DFT results

Crystal	Space group	Functional	Surface energy [J/m²]
rhombohedral Co₃FeGe(0001) slab	R-3m	r²SCAN	2.18